DFT results

crystal; case; functional; remark; lowest formation energy plus long-range migration barrier (charge +1) [eV]
interstitial H in non-crystalline Sn-Zn oxide of metal ratio Sn:Zn = 1:1; 155-atom model no. 2, EF = E_CBM, chemical potential from ½H2; HSE06 (relaxed in HSE06); "a learned potential made the glass; the activation energy is too high, to judge by measurements on In-Ga-Zn oxides"; -0.05
interstitial H in non-crystalline In-Zn oxide of metal ratio In:Zn = 2:1; 168-atom model no. 4, EF = E_CBM, chemical potential from ½H2; HISS; "a learned potential made the glass; the activation energy is too high, to judge by measurements"; -0.09
interstitial H in non-crystalline In-Zn oxide of metal ratio In:Zn = 5:1; 174-atom model no. 4, EF = E_CBM, chemical potential from ½H2; HSE06 (relaxed in HSE06); "a learned potential made the glass; the activation energy is too high, to judge by measurements"; -0.26
H_i in a-InGaZnO4 (quench rate 3 K/ps); 168-atom model no. 2, EF = E_CBM, chemical potential from ½H2; DFT (r2SCAN); "a learned potential made the glass; the activation energy is too high, to judge by measurements"; 0.09
hydrogen interstitial in a-SnO2; 156-atom model no. 2, EF = E_CBM, chemical potential from ½H2; DFT (r2SCAN); "a learned potential made the glass; the activation energy is too high, to judge by measurements on In-Ga-Zn oxides"; -0.45
H_i in a-In-Si-Zn-O (In:Si:Zn = 3:1:2); 145-atom model no. 5, EF = E_CBM, chemical potential from ½H2; HSE06 (relaxed in HSE06); "a learned potential made the glass; the activation energy is too high, to judge by measurements on In-Ga-Zn oxides; the highest saddle's energy is only estimated"; 0.20
H_i in a-In-Ga-Zn-O (In:Ga:Zn = 5:1:3); 168-atom model no. 2, EF = E_CBM, chemical potential from ½H2; HISS; "a learned potential made the glass; the activation energy is too high, to judge by measurements"; 0.39
interstitial H in non-crystalline In-Ti oxide of metal ratio In:Ti = 5:1; 155-atom model no. 5, EF = E_CBM, chemical potential from ½H2; DFT (r2SCAN); "a learned potential made the glass; the activation energy is too high, to judge by measurements on In-Ga-Zn oxides"; 0.17
interstitial H in amorphous In-Ge oxide (In:Ge = 5:1); 155-atom sample no. 1, Fermi level at the conduction band minimum, against ½H2; HSE06 (relaxed in HSE06); "a learned potential made the glass; the activation energy is too high, to judge by measurements on In-Ga-Zn oxides"; -0.15
hydrogen interstitial in a-In2O3; 180-atom model no. 2, EF = E_CBM, chemical potential from ½H2; HSE06 (relaxed in HSE06); "a learned potential made the glass; the activation energy is too high, to judge by measurements"; -0.49
interstitial H in non-crystalline In-Mg oxide of metal ratio In:Mg = 5:1; sample-averaged, EF = CBM, ½H2 reference; HSE06 (relaxed in HSE06); "a learned potential made the glass; the activation energy is too high, to judge by measurements on In-Ga-Zn oxides"; -0.12
H_i in a-In-Ga-Zn-O (In:Ga:Zn = 10:1:1); sample-averaged, EF = CBM, ½H2 reference; HSE06 (relaxed in HSE06); "a learned potential made the glass; the activation energy is too high, to judge by measurements"; -0.25